DFT results

Pt8In2As [P4/mmm], r2SCAN structure | r2SCAN+SOC | G/A (ballistic) across (001) 0.211 ×10¹⁵ S/m² | G/A (ballistic) across (100) 0.309 ×10¹⁵ S/m² | G/A (ballistic) across (110) 0.318 ×10¹⁵ S/m² | G/A (ballistic) across (101) 0.301 ×10¹⁵ S/m² | G/A (ballistic) across (111) 0.312 ×10¹⁵ S/m²